A (101)-oriented surface of ordered CdSiAs0.5P1.5 in C2 was studied in r²SCAN+rVV10, where its ionization energy equals 5.5 eV.